First-principles data

Formula  Symmetry  System  Theory  net spin magnetic moment per cell [μ_B]  Maximum spin magnetic moment on a single atom [μ_B]
TiO  P6̄2m, hexagonal  Ti-site Ni (6-fold site), 1 in 18  HSE12s  1.881  1.319